DFT results

crystal & system & method & remark & stable charge state in the p-type limit (E$_F$ at the top of the 4H-SiC valence band) [e] & q at E$_F$ = E$_{CBM}$ (4H-SiC) [e] \\
\hline
V_C near the interface of SiO$_2$ on the polar faces of 4H-SiC & site bound to 4 Si in 4H-SiC, 6.4 Å from interface 1, where its (0001) silicon face meets SiO$_2$ & DFT (r2SCAN) & one site in one model; shallow levels aren't counted & 2 & -2 \\